{"compound": "clean Mo(110) surface", "system": "reaction Mo(PhEt)2 → C16H19Mo* + H* (by C-H scission; Mo(PhEt)2 = bis(ethylbenzene)molybdenum) at a full inhibitor layer of aniline (bound by aniline → C6H6N* + ½ H2; 2.6 per nm²), surface cell area 1.54 nm²", "method": "rev-vdW-DF2//r²SCAN+rVV10", "remark": "not checked against measurements; a spectator ligand has slipped on or left its metal; a structure isn't fully relaxed; an unconfirmed saddle; the inhibitors move aside, over an unknown barrier", "transition-state level, with the zero of energy at the separated reactants [eV]": 2.01, "change in transition-state energy due to the inhibitor (inhibited − uninhibited, most favorable site on each) [eV]": 5.10}
{"compound": "amorphous Si3N4 with 4.3 NH2 and 4.3 NH per nm²", "system": "reaction N-H* + SiH2I2 → N-SiH2I* + HI, 1.16 nm² cell", "method": "HSE06-D3(BJ)//r²SCAN+rVV10", "remark": "r2SCAN+rVV10 missed its lab check on barriers; its edge-sharing tetrahedra may be unusually reactive; one patch of a glass that a learned potential made; the slab has a lower form", "transition-state level, with the zero of energy at the separated reactants [eV]": -0.91}
{"compound": "amorphous SiO2 with 4.1 OH per nm²", "system": "reaction O-H* + Ru(EtCp)2 → O-Ru(EtCp)* + EtCpH (Ru(EtCp)2 = bis(ethylcyclopentadienyl)ruthenium) at a full inhibitor layer of 1,2,4-triazole (bound by triazole + OH* → C2H2N3* + H2O; 3.4 per nm²), less one molecule per cell,, 1.45 nm² cell", "method": "ωB97M-V//r²SCAN+rVV10", "remark": "not checked against measurements; one patch of a glass that a learned potential made; the slab has a lower form", "transition-state level, with the zero of energy at the separated reactants [eV]": 1.44, "E_TS − E_IS, with the adsorbed state as initial state (IS) [eV]": 2.41, "energy change of reaction from isolated reactants to adsorbed products [eV]": 0.49, "reaction energy from the separated reactants to the separated products [eV]": 1.76}
{"compound": "amorphous Al2O3 surface with an OH density of 7.2 nm⁻²", "system": "reaction O-H* + MoF6 → O-MoF5* + HF at a full inhibitor layer of ethanol (bound by EtOH + OH* → C2H5O* + H2O; 5.4 per nm²), less one molecule per cell,, surface cell area 1.11 nm²", "method": "rev-vdW-DF2//r²SCAN+rVV10", "remark": "not checked against measurements; one patch of a glass that a learned potential made; the slab has a lower form", "transition-state level, with the zero of energy at the separated reactants [eV]": 0.65, "E_TS − E_IS, with the adsorbed state as initial state (IS) [eV]": 1.36, "change in transition-state energy due to the inhibitor (inhibited − uninhibited, most favorable site on each) [eV]": 1.49, "energy change of reaction from isolated reactants to adsorbed products [eV]": -0.27, "reaction energy from the separated reactants to the separated products [eV]": -0.26}
{"compound": "bare W(110)", "system": "reaction [CH2O]* + HfCp(NMe2)3 → NMe2* + [CH2O]Hf(C5H5)(NMe2)2* (HfCp(NMe2)3 = (cyclopentadienyl)tris(dimethylamido)hafnium) at a full inhibitor layer of trimethoxy(propyl)silane (bound by Si(nPr)(OMe)3 → SiC5H13O2* + CH2O* + ½ H2; 2.0 per nm²), 1.48 nm² cell", "method": "r²SCAN+rVV10", "remark": "not checked against measurements; from a constrained structure, not a true saddle", "transition-state level, with the zero of energy at the separated reactants [eV]": 2.10, "E_TS − E_IS, with the adsorbed state as initial state (IS) [eV]": 3.02}
{"compound": "hydroxylated m-ZrO2(-111), bridging OH coverage 4.5 nm⁻²", "system": "reaction O-H* + Ru(EtCp)2 → O-Ru(EtCp)* + EtCpH (Ru(EtCp)2 = bis(ethylcyclopentadienyl)ruthenium) at a full inhibitor layer of bis(dimethylamino)dimethylsilane (bound by SiMe2(NMe2)2 + H* → SiC4H12N* + C2H7N; 2.3 per nm²), less one molecule per cell,, surface cell area 1.33 nm²", "method": "ωB97M-V//r²SCAN+rVV10", "remark": "not checked against measurements", "transition-state level, with the zero of energy at the separated reactants [eV]": 1.75, "E_TS − E_IS, with the adsorbed state as initial state (IS) [eV]": 3.09, "change in transition-state energy due to the inhibitor (inhibited − uninhibited, most favorable site on each) [eV]": 0.74, "energy change of reaction from isolated reactants to adsorbed products [eV]": 0.85, "reaction energy from the separated reactants to the separated products [eV]": 1.05}
{"compound": "amorphous HfO2 surface with an OH density of 6.7 nm⁻²", "system": "reaction O-[C3H9Si]* + Hf(NMe2)4 → O-Hf(NMe2)3* + [C3H9Si]NMe2 (Hf(NMe2)4 = tetrakis(dimethylamido)hafnium) at a full inhibitor layer of hexamethyldisilazane (bound by SiMe3(NHSiMe3) + H* → SiC3H9* + SiC3H11N; 2.5 per nm²), surface cell area 1.19 nm²", "method": "rev-vdW-DF2//r²SCAN+rVV10", "remark": "not checked against measurements; an unconfirmed saddle; one patch of a glass that a learned potential made; other bonds change too", "transition-state level, with the zero of energy at the separated reactants [eV]": 1.06, "E_TS − E_IS, with the adsorbed state as initial state (IS) [eV]": 1.75}
{"compound": "clean Ru(0001) surface", "system": "reaction Ta(NMe2)5 → Ta(NMe2)4* + NMe2* (Ta(NMe2)5 = pentakis(dimethylamido)tantalum) at a full inhibitor layer of acetic acid (bound by AcOH → C2H3O2* + ½ H2; 7.6 per nm²), less one molecule per cell,, surface cell area 1.57 nm²", "method": "rev-vdW-DF2//r²SCAN+rVV10", "remark": "not checked against measurements; a surface atom is drawn up, over an unknown barrier; from a constrained structure, not a true saddle", "transition-state level, with the zero of energy at the separated reactants [eV]": 6.59, "E_TS − E_IS, with the adsorbed state as initial state (IS) [eV]": 7.11, "change in transition-state energy due to the inhibitor (inhibited − uninhibited, most favorable site on each) [eV]": 8.18}
{"compound": "pristine (100) surface of TiN", "system": "reaction WF6 → WF5* + F* at a full inhibitor layer of aniline (bound by aniline → C6H6N* + ½ H2; 4.5 per nm²), less one molecule per cell,, surface cell area 1.78 nm²", "method": "rev-vdW-DF2//r²SCAN+rVV10", "remark": "not checked against measurements; the top may be a constrained point on the way into the layer", "transition-state level, with the zero of energy at the separated reactants [eV]": -0.33, "change in transition-state energy due to the inhibitor (inhibited − uninhibited, most favorable site on each) [eV]": 2.03}
{"compound": "bare Cu(111)", "system": "reaction Ru(tmm)(CO)3 → Ru(tmm)(CO)2* + CO* (Ru(tmm)(CO)3 = tricarbonyl(trimethylenemethane)ruthenium) at a full inhibitor layer of CF3COOH (bound by CF3COOH → C2O2F3* + ½ H2; 6.1 per nm²), less one molecule per cell,, 1.48 nm² cell", "method": "r²SCAN+rVV10", "remark": "not checked against measurements; a surface atom is drawn up, over an unknown barrier; an unconfirmed saddle; the inhibitors move aside, over an unknown barrier", "transition-state level, with the zero of energy at the separated reactants [eV]": 1.62, "E_TS − E_IS, with the adsorbed state as initial state (IS) [eV]": 2.28, "change in transition-state energy due to the inhibitor (inhibited − uninhibited, most favorable site on each) [eV]": 2.37}